Computed values

r²SCAN+D3(BJ) predicts that Te substituting for Br (site 1 of 2) in Na2AgSbBr6 (R3) (1 in 24) (remark: doubtful: it includes the strain energy of another functional's geometry) has a substitution energy E_sub of 2.31 eV. PET-OMat-S (machine-learned potential) predicts that Co substituting for Ge in Fe3Ge (Fm-3m) (1 in 8) has a substitution energy E_sub of 0.56 eV. TM gives Co substituting for Ni in MgNi2 (Fd-3m) (1 in 16) (remark: doubtful: it includes the strain energy of another functional's geometry) a substitution energy E_sub of 0.37 eV. LDA gives Sb incorporated on the Te sublattice in Al₂Cu₂S₃Te (C2) (on 1 of 4 sublattice sites) (remark: doubtful: it includes the strain energy of another functional's geometry) a substitution energy E_sub of 1.44 eV. vdW-DF-C09 gives Cu incorporated on the Sn sublattice in distrontium stannate (Cmce) (on 1 of 4 sublattice sites) a substitution energy E_sub of 4.66 eV. r²SCAN gives S incorporated on the O sublattice in gold oxide AuO (I4₁/a) (on 1 of 16 sublattice sites) a substitution energy E_sub of 0.21 eV. r²SCAN predicts that Ag substituting for Cu in ScAuCuGa (F-43m) (1 in 8) has a substitution energy E_sub of 0.11 eV. GGA-PBEsol gives Si incorporated on the C sublattice (next to 6 Hf) in hafnium tantalum carbide Hf₂Ta₄C₅ (C2/m) (on 1 of 15 sublattice sites) a substitution energy E_sub of 1.39 eV.